InAs (F-43m) with a substitutional tin concentration of 1.1×10²¹ cm⁻³ (6.25% of the indium sublattice) (without spin-orbit coupling, r2SCAN+rVV10 cell size and shape kept as before doping, periodically spaced neutral dopants) was studied in LAK on r2SCAN geometries (remark: the same calculation in HSE06 missed its lab check; the mass is rough, as the band is strongly mixed; the sampled k-points may miss some valleys), where its optical effective mass of the electrons equals 0.279 m_e and its unscreened plasma energy equals 2.34 eV.
Within rev-vdW-DF2, atomic B adsorbed on Ru(10-11) is found to have a shortest bond from adsorbate B to surface Ru of 2.08 Å.